DFT results

| compound | symmetry | system | theory | remark | CBM depth below vacuum [eV] | experimental value |
|---|---|---|---|---|---|---|
| ZnTe | R-3m | sheet, 3 layers | HSE06+D3 | - | 3.78 | ZnTe (cubic, F-43m): electron affinity = 3.5 eV |
| In2GaAl2As5 | C2 | (1 0 0) surface, d_slab = 18.5 Å | PBEsol | - | 3.83 | - |
| GeBiSbTe4 | C2/m | isolated sheet, 1 ML | LDA | - | 4.32 | - |
| CaBiS2Cl | C2/m | (1 0 0) surface, d_slab = 6.6 Å | WC | - | 4.00 | - |
| cadmium(II) telluride | Pbca | (1 0 0) surface, d_slab = 7.8 Å | r2SCAN+rVV10 | - | 4.30 | CdTe (zinc blende, F-43m): electron affinity = 4.3 eV |
| Ga2GeS | I-42d | (1 1 0) surface, d_slab = 15.8 Å | PBEsol+D3 | - | 3.88 | - |
| CaPb2O2Cl2 | - | antimony-for-lead substitution (SbPb) in a sheet, 1 out of 10 | LDA | doubtful | 3.94 | - |
| Ba4As2O | I4mm | (1 0 0) surface, d_slab = 5.1 Å | N12-SX | - | 1.10 | - |
| Al2Ge2O7 | P21/c | (0 1 0) surface, d_slab = 9.6 Å | TASK | - | 3.16 | - |
| Al2GeS | I-42d | (1 1 0) surface, d_slab = 9.9 Å | WC | - | 4.50 | - |
| diarsenic trioxide | - | germanium-for-arsenic substitution (GeAs) (site 2 of 2) in a sheet, 1 out of 8 | PBEsol | doubtful | 4.92 | - |
| AuAsTe | Pnma | (0 1 0) surface, d_slab = 9.0 Å | r2SCAN | - | 4.78 | - |